{"compound": "hexagonal Ba3As2P", "space_group": "P-62m", "system": "neutral O interstitial defect, 36-site supercell", "method": "MS-B86bl", "calculated widest gap near the Fermi level [eV]": 0.577, "calculated gap between filled and empty levels [eV]": 0.577}
{"compound": "hexagonal GdCuGe (11-20)", "space_group": "P6_3/mmc", "system": "t_film = 8.4 Å", "method": "DFT (PBEsol)", "work function [eV]": 3.82}
{"compound": "monoclinic LiBiSe", "space_group": "P2_1/m", "method": "DFT (PBEsol)", "calculated band gap [eV]": 0.00}
{"compound": "monoclinic iridium pernitride", "space_group": "P2_1/c", "method": "evGW0@r2SCAN", "calculated widest gap near the Fermi level [eV]": 0.932, "calculated gap between filled and empty levels [eV]": 0.932}
{"compound": "orthorhombic Nb4VW3", "space_group": "Cmmm", "method": "MACE-MPA-0 (machine-learned potential)", "transverse speed of sound in a polycrystal [km/s]": 2.436, "elastic Debye temperature [K]": 319.2}
{"compound": "tetragonal Pt5GaBi", "space_group": "P4/mmm", "system": "Pb-on-Bi substitution, 1 out of 4", "method": "TM", "density of states within about 0.4 eV of the Fermi level [states/eV per atom]": 0.409}
{"compound": "HfTi3VN5", "space_group": "Cm", "system": "neutral O interstitial, 30-atom cell", "method": "DFT (PBEsol)", "density of states within about 0.4 eV of the Fermi level [states/eV per atom]": 0.404}
{"compound": "RbKMgH4", "space_group": "I4mm", "system": "neutral K interstitial, 63-atom cell, from the pure elements", "method": "hybrid DFT (HSE06)", "remark": "doubtful: it includes the strain energy of another functional's geometry", "formation energy [eV]": 3.34}
{"compound": "tetragonal Hf2Pd9Sn", "space_group": "P4/mmm", "system": "Zr-on-Hf substitution, 1 out of 4", "method": "DFT (PBEsol)", "substitution energy [eV]": 0.18}
{"compound": "orthorhombic LaFe2C2", "space_group": "Fddd", "method": "OFR2", "density of states within about 0.2 eV of the Fermi level [states/eV per atom]": 0.570}
{"compound": "Hf2ZrCN2", "space_group": "Immm", "method": "PET-OMat-S (machine-learned potential)", "volume [Å³ per atom]": 12.1}
{"compound": "monoclinic In2Al5P3Sb4", "space_group": "Cm", "system": "neutral missing Al atom (site 5 of 5), 42-site supercell", "method": "DFT (LDA)", "remark": "doubtful", "net spin moment of the cell [μB]": 0.334, "largest spin moment on one atom [μB]": 0.044}
{"compound": "monoclinic PtNb2Te6", "space_group": "C2/m", "system": "Mo-on-Nb substitution, 1 out of 10", "method": "mBEEF", "density of states within about 0.4 eV of the Fermi level [states/eV per atom]": 0.266}
{"compound": "trigonal Ba3AlSn2O9", "space_group": "P-3m1", "system": "neutral H interstitial defect, 30-site supercell", "method": "r2SCAN+SOC", "density of states within about 0.4 eV of the Fermi level [states/eV per atom]": 0.424}
{"compound": "hexagonal iridium (0001)", "space_group": "P6_3/mmc", "system": "t_film = 11.1 Å", "method": "DFT (r2SCAN)", "mean distance to the nearest neighbour [Å]": 2.698, "distance between the film's outermost nuclei [Å]": 8.799, "shortest distance between two atoms [Å]": 2.694}
{"compound": "tetragonal WTiO4 (110)", "space_group": "I4_1md", "system": "t_film = 9.5 Å", "method": "hybrid DFT (HSE06)", "calculated band gap [eV]": 0.00}
{"compound": "rhombohedral Mg4ZnSe5 (11-20)", "space_group": "R3m", "system": "t_film = 8.3 Å", "method": "SCAN", "electron affinity [eV]": 3.31}
{"compound": "α-magnesium sesquicarbide (100)", "system": "t_film = 15.8 Å", "method": "PBEsol+D3(BJ)", "calculated smallest direct gap [eV]": 1.484}
{"compound": "monoclinic SrReO3", "space_group": "C2/m", "method": "DFT (r2SCAN)", "volume [Å³ per atom]": 15.3}
{"compound": "orthorhombic MnFeCo4Pd2Ni8", "space_group": "Fmmm", "method": "DFT (PBEsol)", "volume [Å³ per atom]": 11.1}
{"compound": "YPt2Si", "space_group": "Pnma", "method": "DFT (r2SCAN)", "lattice constant a [Å]": 7.315, "lattice constant b [Å]": 6.924, "lattice constant c [Å]": 5.509}
{"compound": "Ba2HfFeO6", "space_group": "Fm-3m", "method": "DFT (PBEsol)", "density of states within about 0.4 eV of the Fermi level [states/eV per atom]": 0.333, "spin polarisation near the Fermi level [%]": -94.20, "largest spin moment on one atom [μB]": 1.607}
{"compound": "monoclinic ZrTiB", "space_group": "Cm", "method": "DFT (PBEsol)", "volume [Å³ per atom]": 14.6}
{"compound": "trigonal Sc6WSb2", "space_group": "P31m", "system": "Mg-on-Sc substitution (11-fold site), 1 out of 18", "method": "DFT (r2SCAN)", "remark": "doubtful", "substitution energy [eV]": 1.03}
{"compound": "CdGePAs", "space_group": "I212121", "method": "DFT (r2SCAN)", "formation energy [eV per atom]": -0.16}
{"compound": "rhombohedral In5N3As2", "space_group": "R-3m", "method": "PET-OMat-S (machine-learned potential)", "remark": "without LO-TO splitting", "highest zone-center phonon [cm⁻¹]": 397}
{"compound": "theta-TaN", "space_group": "P-6m2", "system": "V substituting for Ta, 1 in 18", "method": "DFT (r2SCAN)", "substitution energy [eV]": 0.20}
{"compound": "ScInAl2N4", "space_group": "P3m1", "system": "(11-20) surface, 8.3 Å film", "method": "HSEsol", "ionization energy [eV]": 5.46}
{"compound": "trigonal Hf2TiV2Se10", "space_group": "P-3m1", "system": "neutral Li interstitial defect, 45-site supercell", "method": "rVV10", "density of states within about 0.4 eV of the Fermi level [states/eV per atom]": 0.514, "spin polarisation near the Fermi level [%]": 52.68, "net spin moment of the cell [μB]": 6.707, "largest spin moment on one atom [μB]": 1.301}
{"compound": "tetragonal BaLaCo2O5", "space_group": "P4/mmm", "method": "r2SCAN+rVV10", "density of states within about 0.4 eV of the Fermi level [states/eV per atom]": 0.519, "spin polarisation near the Fermi level [%]": -70.76, "largest spin moment on one atom [μB]": 2.398}
{"compound": "monoclinic BeZnHg3Te5", "space_group": "Pm", "method": "DFT (PBEsol)", "formation energy [eV per atom]": -0.18}
{"compound": "cubic HoOH (110)", "space_group": "F-43m", "system": "t_film = 3.7 Å", "method": "DFT (PBEsol)", "electron affinity [eV]": 3.63}